Simulation summary

r2SCAN+rVV10 run on palladium (100) surface, bare before adsorption, with 3.3 × 10¹⁴ Cl atoms/cm² adsorbed, 1.21 nm² cell (remark: its electronic state is in doubt; r2SCAN+rVV10's magnetism here may be an artefact) finished: nbb,broken per simulation cell = 0
r2SCAN+rVV10 run on rhodium (111) surface, bare before adsorption, with 8.0 × 10¹⁴ S atoms/cm² adsorbed, 0.75 nm² cell (remark: r2SCAN+rVV10's magnetism here may be an artefact) finished: nbb,broken per simulation cell = 0